Calculated properties

Q: What does r2SCAN+SOC give for InZr3F15 (space group R-3c)?
A: The hole-band spin splitting is 0.00 meV, the valence-band spin-splitting coefficient α is 0.00 eV Å, the conduction-band spin splitting is 0.00 meV and the conduction-band spin-splitting coefficient α is 0.00 eV Å.